Relaxed structures from a DFT study of Ga on Au's site at the coherent twin boundary on (111) in Au (Fm-3m)

They can include metastable forms, forms that only their symmetry keeps from distorting, and reference structures, such as a clean host or a free molecule. Many lattices were held, and may come from another functional. Learned potentials proposed many of the starting structures, and made any amorphous part.

A periodic cell with the fault and a point defect at one site (167 Au and 1 Ga atoms), relaxed in r2SCAN:
168
Lattice="8.7537 -5.054 0 0 10.108 0 0 0 33.4169" pbc="T T T"
Au 5.837 -3.37 2.356
Au 1.457 -0.841 2.362
Au 4.377 -0.843 2.353
Au 7.295 -0.842 2.353
Au 0 1.682 2.362
Au 2.917 1.684 2.356
Au 5.835 1.685 2.353
Au 1.459 4.212 2.353
Au 4.377 4.211 2.353
Au 7.297 4.213 2.362
Au 0 6.74 2.356
Au 2.918 6.739 2.353
Au 2.922 -1.687 4.736
Au 5.838 -1.686 4.738
Au 4.375 0.841 4.738
Au 7.295 0.845 4.738
Au 0 3.374 4.736
Au 2.916 3.368 4.738
Au 5.832 3.367 4.736
Au 1.459 5.899 4.738
Au 4.379 5.895 4.738
Au 7.309 -4.22 4.766
Au 1.445 0.834 4.766
Au 0 8.439 4.766
Au 4.378 -2.528 7.132
Au 7.309 -2.55 7.132
Ga 0 0 7.132
Au 2.891 -0.001 7.132
Au 5.836 0 7.132
Au 1.445 2.504 7.132
Au 4.376 2.526 7.132
Au 7.307 2.551 7.132
Au 0 5.055 7.132
Au 2.918 5.054 7.132
Au 5.863 5.053 7.132
Au 1.446 7.605 7.132
Au 7.309 -4.22 9.498
Au 2.922 -1.687 9.528
Au 5.838 -1.686 9.525
Au 1.445 0.834 9.498
Au 4.375 0.841 9.525
Au 7.295 0.845 9.525
Au 0 3.374 9.528
Au 2.916 3.368 9.525
Au 5.832 3.367 9.528
Au 1.459 5.899 9.525
Au 4.379 5.895 9.525
Au 0 8.439 9.498
Au 5.837 -3.37 11.907
Au 1.457 -0.841 11.902
Au 4.377 -0.843 11.911
Au 7.295 -0.842 11.911
Au 0 1.682 11.902
Au 2.917 1.684 11.907
Au 5.835 1.685 11.911
Au 1.459 4.212 11.911
Au 4.377 4.211 11.911
Au 7.297 4.213 11.902
Au 0 6.74 11.907
Au 2.918 6.739 11.911
Au 4.377 -2.527 14.295
Au 7.296 -2.528 14.291
Au 0 0 14.292
Au 2.917 0 14.291
Au 5.836 0 14.294
Au 1.458 2.526 14.291
Au 4.377 2.527 14.295
Au 7.295 2.528 14.291
Au 0 5.054 14.295
Au 2.918 5.054 14.294
Au 5.837 5.054 14.291
Au 1.458 7.582 14.291
Au 7.295 -4.212 16.677
Au 2.917 -1.684 16.677
Au 5.837 -1.685 16.676
Au 1.459 0.842 16.677
Au 4.376 0.842 16.676
Au 7.295 0.843 16.676
Au 0 3.368 16.677
Au 2.917 3.369 16.676
Au 5.837 3.37 16.677
Au 1.459 5.897 16.676
Au 4.378 5.896 16.676
Au 0 8.423 16.677
Au 5.836 -3.369 19.061
Au 1.459 -0.842 19.062
Au 4.377 -0.842 19.061
Au 7.295 -0.842 19.061
Au 0 1.685 19.062
Au 2.918 1.685 19.061
Au 5.836 1.685 19.061
Au 1.459 4.212 19.061
Au 4.377 4.211 19.061
Au 7.295 4.212 19.062
Au 0 6.739 19.061
Au 2.918 6.739 19.061
Au 4.377 -2.527 21.445
Au 7.295 -2.527 21.445
Au 0 0 21.447
Au 2.918 0 21.445
Au 5.836 0 21.445
Au 1.459 2.527 21.445
Au 4.377 2.527 21.445
Au 7.295 2.527 21.445
Au 0 5.054 21.445
Au 2.918 5.054 21.445
Au 5.836 5.054 21.445
Au 1.459 7.581 21.445
Au 7.293 -4.211 23.84
Au 2.917 -1.684 23.84
Au 5.836 -1.684 23.84
Au 1.46 0.843 23.84
Au 4.377 0.842 23.84
Au 7.294 0.842 23.84
Au 0 3.369 23.84
Au 2.918 3.37 23.84
Au 5.836 3.37 23.84
Au 1.459 5.896 23.84
Au 4.377 5.896 23.84
Au 0 8.422 23.84
Au 4.377 -2.527 26.235
Au 7.295 -2.527 26.236
Au 0 0 26.234
Au 2.918 0 26.236
Au 5.836 0 26.236
Au 1.459 2.527 26.236
Au 4.377 2.527 26.235
Au 7.295 2.527 26.236
Au 0 5.054 26.235
Au 2.918 5.054 26.236
Au 5.836 5.054 26.236
Au 1.459 7.581 26.236
Au 5.836 -3.369 28.619
Au 1.459 -0.842 28.619
Au 4.377 -0.842 28.62
Au 7.295 -0.842 28.62
Au 0 1.685 28.619
Au 2.918 1.685 28.619
Au 5.836 1.685 28.62
Au 1.459 4.212 28.62
Au 4.377 4.211 28.62
Au 7.295 4.212 28.619
Au 0 6.739 28.619
Au 2.918 6.739 28.62
Au 7.295 -4.212 31.004
Au 2.917 -1.684 31.004
Au 5.837 -1.685 31.004
Au 1.459 0.842 31.004
Au 4.376 0.842 31.004
Au 7.295 0.843 31.004
Au 0 3.368 31.004
Au 2.917 3.369 31.004
Au 5.837 3.37 31.004
Au 1.459 5.897 31.004
Au 4.378 5.896 31.004
Au 0 8.423 31.004
Au 4.377 -2.527 33.385
Au 7.296 -2.528 33.39
Au 0 0 33.389
Au 2.917 0 33.39
Au 5.836 0 33.386
Au 1.458 2.526 33.39
Au 4.377 2.527 33.385
Au 7.295 2.528 33.39
Au 0 5.054 33.385
Au 2.918 5.054 33.386
Au 5.837 5.054 33.39
Au 1.458 7.582 33.39

A periodic cell with the fault and a point defect at one site (167 Au and 1 Ga atoms), relaxed in r2SCAN:
168
Lattice="8.7537 -5.054 0 0 10.108 0 0 0 33.4169" pbc="T T T"
Au 4.386 -0.847 2.346
Au 1.459 4.222 2.346
Au 7.286 4.207 2.346
Au 5.842 -3.373 2.357
Au 1.459 -0.824 2.38
Au 7.301 -0.846 2.357
Au 0.016 1.675 2.38
Au 2.902 1.675 2.38
Au 5.83 1.681 2.357
Au 4.371 4.208 2.357
Au 0 6.745 2.357
Au 2.918 6.745 2.357
Au 7.324 -4.212 4.738
Au 2.904 -1.66 4.738
Au 5.837 -1.685 4.737
Au 4.348 0.842 4.738
Au 7.295 0.842 4.734
Au 0.014 3.344 4.738
Au 2.904 3.344 4.738
Au 5.835 3.369 4.737
Au 1.459 5.897 4.737
Au 4.377 5.896 4.734
Au 0.014 8.448 4.738
Ga 1.459 0.842 4.755
Au 4.372 -2.525 7.125
Au 7.287 -2.522 7.142
Au 0.012 0.007 7.11
Au 2.906 0.007 7.11
Au 5.832 0.003 7.125
Au 1.459 2.513 7.11
Au 4.385 2.531 7.142
Au 7.299 2.529 7.125
Au 0 5.049 7.125
Au 2.918 5.049 7.125
Au 5.84 5.057 7.125
Au 1.459 7.572 7.142
Au 7.296 -4.213 9.524
Au 2.918 -1.683 9.524
Au 5.832 -1.682 9.527
Au 1.459 0.842 9.52
Au 4.375 0.841 9.524
Au 7.295 0.842 9.522
Au 0.002 3.369 9.524
Au 2.916 3.369 9.524
Au 5.84 3.371 9.527
Au 1.459 5.892 9.527
Au 4.377 5.896 9.522
Au 0 8.425 9.524
Au 5.835 -3.369 11.909
Au 1.459 -0.842 11.908
Au 4.375 -0.841 11.91
Au 7.294 -0.842 11.909
Au 0.001 1.684 11.908
Au 2.917 1.684 11.908
Au 5.837 1.685 11.909
Au 1.459 4.209 11.91
Au 4.378 4.212 11.909
Au 7.297 4.213 11.91
Au 0 6.738 11.909
Au 2.918 6.738 11.909
Au 4.376 -2.527 14.292
Au 7.295 -2.527 14.292
Au 0 0 14.294
Au 2.918 0 14.294
Au 5.835 0.001 14.292
Au 1.459 2.527 14.294
Au 4.376 2.527 14.292
Au 7.296 2.527 14.292
Au 0 5.053 14.292
Au 2.918 5.053 14.292
Au 5.836 5.055 14.292
Au 1.459 7.582 14.292
Au 7.295 -4.211 16.677
Au 2.918 -1.685 16.677
Au 5.836 -1.685 16.676
Au 1.459 0.842 16.678
Au 4.377 0.843 16.677
Au 7.295 0.842 16.676
Au 0 3.369 16.677
Au 2.918 3.369 16.677
Au 5.836 3.369 16.676
Au 1.459 5.896 16.676
Au 4.377 5.896 16.676
Au 0 8.423 16.677
Au 5.836 -3.369 19.061
Au 1.459 -0.842 19.062
Au 4.377 -0.842 19.061
Au 7.294 -0.842 19.061
Au 0 1.685 19.062
Au 2.918 1.685 19.062
Au 5.836 1.685 19.061
Au 1.459 4.212 19.061
Au 4.377 4.212 19.061
Au 7.295 4.212 19.061
Au 0 6.738 19.061
Au 2.918 6.738 19.061
Au 4.376 -2.527 21.445
Au 7.295 -2.527 21.445
Au -0.001 0 21.446
Au 2.919 0 21.446
Au 5.836 0.001 21.445
Au 1.459 2.528 21.446
Au 4.377 2.527 21.445
Au 7.295 2.527 21.445
Au -0.001 5.054 21.445
Au 2.918 5.054 21.445
Au 5.836 5.055 21.445
Au 1.459 7.581 21.445
Au 7.295 -4.212 23.841
Au 2.918 -1.685 23.841
Au 5.836 -1.685 23.841
Au 1.459 0.842 23.837
Au 4.377 0.842 23.841
Au 7.295 0.842 23.841
Au 0 3.37 23.841
Au 2.918 3.37 23.841
Au 5.836 3.369 23.841
Au 1.459 5.897 23.841
Au 4.377 5.896 23.841
Au 0 8.423 23.841
Au 4.377 -2.527 26.236
Au 7.295 -2.527 26.235
Au 0.001 0 26.235
Au 2.917 0 26.235
Au 5.836 0 26.236
Au 1.459 2.526 26.235
Au 4.377 2.527 26.235
Au 7.295 2.527 26.236
Au 0 5.054 26.236
Au 2.918 5.054 26.236
Au 5.836 5.054 26.236
Au 1.459 7.581 26.235
Au 5.837 -3.37 28.62
Au 1.459 -0.843 28.62
Au 4.376 -0.842 28.619
Au 7.296 -0.843 28.62
Au 0 1.685 28.62
Au 2.918 1.685 28.62
Au 5.835 1.684 28.62
Au 1.459 4.21 28.619
Au 4.376 4.211 28.62
Au 7.296 4.212 28.619
Au 0 6.74 28.62
Au 2.918 6.74 28.62
Au 7.296 -4.212 31.007
Au 2.917 -1.684 31.007
Au 5.835 -1.684 31.001
Au 1.459 0.842 31.003
Au 4.376 0.842 31.007
Au 7.295 0.842 31
Au 0.001 3.368 31.007
Au 2.917 3.368 31.007
Au 5.837 3.37 31.001
Au 1.459 5.895 31.001
Au 4.377 5.896 31
Au 0.001 8.424 31.007
Au 4.378 -2.528 33.385
Au 7.297 -2.528 33.389
Au 0.002 0.001 33.394
Au 2.915 0.001 33.394
Au 5.838 0 33.385
Au 1.459 2.524 33.394
Au 4.375 2.526 33.389
Au 7.294 2.525 33.385
Au -0.001 5.056 33.385
Au 2.919 5.056 33.385
Au 5.834 5.054 33.385
Au 1.459 7.583 33.389

A periodic cell with the fault and a point defect at one site (167 Au and 1 Ga atoms), relaxed in r2SCAN:
168
Lattice="8.7537 -5.054 0 0 10.108 0 0 0 33.4169" pbc="T T T"
Au 2.918 0.019 -0.003
Au 1.475 2.517 -0.003
Au 4.36 2.517 -0.003
Au 5.836 -3.369 2.352
Au 1.474 -0.815 2.353
Au 4.362 -0.815 2.353
Au 7.295 -0.843 2.353
Au 0.031 1.684 2.353
Ga 2.918 1.685 2.354
Au 5.805 1.684 2.353
Au 1.475 4.185 2.353
Au 4.361 4.185 2.353
Au 7.294 4.211 2.353
Au 0 6.739 2.352
Au 2.918 6.739 2.353
Au 7.301 -4.207 4.73
Au 5.828 -1.681 4.73
Au 8.742 -1.678 4.745
Au 7.288 0.847 4.73
Au 1.475 0.852 4.711
Au 4.361 0.852 4.711
Au 2.918 3.351 4.711
Au 5.847 3.376 4.745
Au 1.458 5.888 4.73
Au 4.378 5.888 4.73
Au 0.007 8.427 4.73
Au 2.918 8.41 4.745
Au 4.379 -2.528 7.132
Au 7.293 -2.528 7.132
Au -0.001 0 7.127
Au 2.918 0.003 7.123
Au 5.837 0 7.127
Au 1.462 2.525 7.123
Au 4.374 2.525 7.123
Au 7.297 2.526 7.132
Au 0 5.056 7.132
Au 2.918 5.055 7.127
Au 5.836 5.056 7.132
Au 1.457 7.58 7.132
Au 7.295 -4.211 9.527
Au 2.918 -1.683 9.522
Au 5.835 -1.685 9.527
Au 1.459 0.843 9.522
Au 4.377 0.843 9.522
Au 7.294 0.843 9.527
Au 0.002 3.368 9.522
Au 2.918 3.369 9.522
Au 5.834 3.368 9.522
Au 1.458 5.895 9.527
Au 4.377 5.895 9.527
Au 0.001 8.423 9.527
Au 5.836 -3.369 11.91
Au 1.459 -0.841 11.909
Au 4.377 -0.841 11.909
Au 7.296 -0.843 11.907
Au 0.001 1.684 11.909
Au 2.918 1.685 11.91
Au 5.835 1.684 11.909
Au 1.46 4.211 11.909
Au 4.376 4.211 11.909
Au 7.294 4.211 11.907
Au 0 6.739 11.91
Au 2.918 6.74 11.907
Au 4.377 -2.527 14.292
Au 7.295 -2.527 14.292
Au 0.001 0 14.293
Au 2.918 0 14.295
Au 5.835 0 14.293
Au 1.459 2.527 14.295
Au 4.377 2.527 14.295
Au 7.295 2.527 14.292
Au 0 5.054 14.292
Au 2.918 5.053 14.293
Au 5.836 5.054 14.292
Au 1.459 7.581 14.292
Au 7.295 -4.211 16.677
Au 2.918 -1.685 16.677
Au 5.835 -1.685 16.677
Au 1.459 0.842 16.679
Au 4.377 0.842 16.679
Au 7.295 0.843 16.677
Au 0 3.37 16.677
Au 2.918 3.37 16.679
Au 5.836 3.37 16.677
Au 1.458 5.896 16.677
Au 4.377 5.896 16.677
Au 0.001 8.423 16.677
Au 5.836 -3.369 19.062
Au 1.459 -0.843 19.062
Au 4.377 -0.843 19.062
Au 7.294 -0.842 19.062
Au -0.001 1.685 19.062
Au 2.918 1.685 19.063
Au 5.837 1.685 19.062
Au 1.458 4.212 19.062
Au 4.378 4.212 19.062
Au 7.295 4.212 19.062
Au 0 6.739 19.062
Au 2.918 6.738 19.062
Au 4.377 -2.527 21.447
Au 7.295 -2.527 21.447
Au 0 0 21.447
Au 2.918 -0.001 21.445
Au 5.836 0 21.447
Au 1.458 2.527 21.445
Au 4.377 2.527 21.445
Au 7.295 2.527 21.447
Au 0 5.054 21.447
Au 2.918 5.054 21.447
Au 5.836 5.054 21.447
Au 1.458 7.581 21.447
Au 7.294 -4.212 23.843
Au 2.918 -1.684 23.841
Au 5.836 -1.685 23.843
Au 1.46 0.843 23.84
Au 4.376 0.843 23.84
Au 7.295 0.842 23.843
Au 0.001 3.369 23.841
Au 2.918 3.369 23.84
Au 5.835 3.369 23.841
Au 1.459 5.897 23.843
Au 4.377 5.897 23.843
Au 0 8.423 23.843
Au 4.377 -2.525 26.238
Au 7.296 -2.528 26.238
Au 0.002 0.001 26.236
Au 2.918 0 26.237
Au 5.834 0.001 26.236
Au 1.459 2.527 26.237
Au 4.377 2.527 26.237
Au 7.293 2.526 26.238
Au 0.002 5.053 26.238
Au 2.918 5.052 26.236
Au 5.834 5.053 26.238
Au 1.459 7.583 26.238
Au 5.836 -3.369 28.617
Au 1.46 -0.841 28.624
Au 4.376 -0.841 28.624
Au 7.294 -0.842 28.617
Au 0.001 1.685 28.624
Au 2.918 1.685 28.621
Au 5.835 1.685 28.624
Au 1.46 4.211 28.624
Au 4.376 4.211 28.624
Au 7.296 4.212 28.617
Au 0 6.739 28.617
Au 2.918 6.738 28.617
Au 2.918 -1.682 31.007
Au 5.837 -1.687 31.001
Au 1.461 0.844 31.012
Au 4.374 0.844 31.012
Au 7.297 0.842 31.001
Au 0.002 3.368 31.007
Au 2.918 3.367 31.012
Au 5.834 3.368 31.007
Au 8.752 3.367 31.001
Au 1.458 5.899 31.001
Au 4.378 5.899 31.001
Au 7.292 5.896 31.001
Au 4.378 -2.518 33.391
Au 7.302 -2.532 33.391
Au 5.848 -0.007 33.378
Au 7.288 2.522 33.391
Au 8.741 5.047 33.378
Au 0.008 5.05 33.391
Au 2.918 5.068 33.378
Au 5.828 5.05 33.391
Au 1.458 7.59 33.391

A periodic cell with the fault and a point defect at one site (167 Au and 1 Ga atoms), relaxed in r2SCAN:
168
Lattice="8.7537 -5.054 0 0 10.108 0 0 0 33.4169" pbc="T T T"
Au 7.294 -0.851 2.349
Au 1.443 -0.833 2.328
Au 4.37 -0.837 2.349
Au 0 1.667 2.328
Au 5.844 1.688 2.349
Au 1.46 4.203 2.349
Au 4.383 4.217 2.349
Au 7.31 4.221 2.328
Au 2.91 6.742 2.349
Au 5.824 -3.362 2.362
Au 2.93 1.692 2.362
Au 0 6.725 2.362
Au 7.297 -4.213 4.729
Au 2.916 -1.684 4.733
Au 5.834 -1.682 4.739
Au 1.457 0.841 4.729
Au 4.38 0.843 4.739
Au 7.294 0.84 4.739
Au 0 3.367 4.733
Au 2.919 3.372 4.739
Au 5.837 3.37 4.733
Au 1.46 5.894 4.739
Au 4.374 5.897 4.739
Au 0 8.426 4.729
Au 4.378 -2.528 7.134
Au 7.296 -2.528 7.127
Au 0 0 7.133
Au 2.916 0 7.127
Au 5.836 0 7.135
Au 1.458 2.526 7.127
Au 4.375 2.526 7.134
Au 7.295 2.528 7.127
Au 0 5.056 7.134
Au 2.918 5.054 7.135
Au 5.837 5.054 7.127
Au 1.458 7.582 7.127
Au 7.295 -4.212 9.527
Au 2.917 -1.684 9.523
Au 5.838 -1.685 9.526
Au 1.459 0.842 9.527
Au 4.375 0.841 9.526
Au 7.294 0.844 9.526
Au 0 3.368 9.523
Au 2.916 3.369 9.526
Au 5.837 3.37 9.523
Au 1.459 5.898 9.526
Au 4.378 5.895 9.526
Au 0 8.423 9.527
Au 5.836 -3.369 11.91
Au 1.459 -0.842 11.911
Au 4.377 -0.843 11.908
Au 7.295 -0.842 11.908
Au 0 1.685 11.911
Au 2.918 1.685 11.91
Au 5.836 1.685 11.908
Au 1.458 4.212 11.908
Au 4.377 4.211 11.908
Au 7.295 4.212 11.911
Au 0 6.738 11.91
Au 2.918 6.739 11.908
Au 4.377 -2.527 14.294
Au 7.295 -2.527 14.294
Au 0 0 14.296
Au 2.918 0 14.294
Au 5.836 0 14.293
Au 1.459 2.527 14.294
Au 4.377 2.527 14.294
Au 7.295 2.527 14.294
Au 0 5.054 14.294
Au 2.918 5.054 14.293
Au 5.836 5.054 14.294
Au 1.459 7.581 14.294
Au 7.294 -4.211 16.678
Au 2.918 -1.685 16.678
Au 5.836 -1.684 16.678
Au 1.46 0.843 16.678
Au 4.377 0.842 16.678
Au 7.294 0.842 16.678
Au 0 3.369 16.678
Au 2.918 3.37 16.678
Au 5.836 3.369 16.678
Au 1.459 5.896 16.678
Au 4.376 5.896 16.678
Au 0 8.422 16.678
Au 5.835 -3.369 19.061
Au 1.459 -0.842 19.061
Au 4.377 -0.842 19.062
Au 7.295 -0.842 19.062
Au 0 1.684 19.061
Au 2.918 1.685 19.061
Au 5.836 1.685 19.062
Au 1.459 4.212 19.062
Au 4.377 4.212 19.062
Au 7.295 4.212 19.061
Au 0 6.738 19.061
Au 2.918 6.739 19.062
Au 4.377 -2.527 21.446
Au 7.295 -2.527 21.444
Au 0 0 21.446
Au 2.918 0 21.444
Au 5.836 0 21.447
Au 1.459 2.527 21.444
Au 4.377 2.527 21.446
Au 7.295 2.527 21.444
Au 0 5.054 21.446
Au 2.918 5.054 21.447
Au 5.836 5.054 21.444
Au 1.459 7.581 21.444
Au 7.294 -4.211 23.841
Au 2.916 -1.684 23.839
Au 5.838 -1.686 23.841
Au 1.46 0.843 23.841
Au 4.375 0.841 23.841
Au 7.295 0.844 23.841
Au 0 3.368 23.839
Au 2.916 3.368 23.841
Au 5.837 3.37 23.839
Au 1.459 5.898 23.841
Au 4.379 5.895 23.841
Au 0 8.423 23.841
Au 4.376 -2.526 26.232
Au 7.295 -2.528 26.239
Au 0 0 26.235
Au 2.917 0 26.239
Au 5.836 0 26.232
Au 1.458 2.526 26.239
Au 4.378 2.528 26.232
Au 7.295 2.528 26.239
Au 0 5.053 26.232
Au 2.918 5.054 26.232
Au 5.837 5.054 26.239
Au 1.458 7.582 26.239
Au 5.838 -3.37 28.623
Au 1.457 -0.841 28.627
Au 4.38 -0.843 28.618
Au 7.294 -0.84 28.618
Au 0 1.682 28.627
Au 2.916 1.683 28.623
Au 5.834 1.683 28.618
Au 1.46 4.214 28.618
Au 4.374 4.211 28.618
Au 7.297 4.213 28.627
Au 0 6.741 28.623
Au 2.92 6.736 28.618
Au 7.311 -4.221 31.03
Au 2.93 -1.692 30.995
Au 5.844 -1.688 31.008
Au 1.442 0.833 31.03
Au 4.37 0.837 31.008
Au 7.294 0.851 31.008
Au 0 3.383 30.995
Au 2.91 3.366 31.008
Au 5.824 3.362 30.995
Au 1.46 5.905 31.008
Au 4.384 5.891 31.008
Au 0 8.443 31.03
Au 7.31 -2.553 33.387
Au 4.377 -2.527 33.387
Ga 0 0 33.393
Au 2.888 0 33.387
Au 5.836 0 33.387
Au 1.444 2.501 33.387
Au 4.377 2.527 33.387
Au 7.31 2.553 33.387
Au 0 5.054 33.387
Au 2.918 5.054 33.387
Au 5.866 5.054 33.387
Au 1.444 7.607 33.387
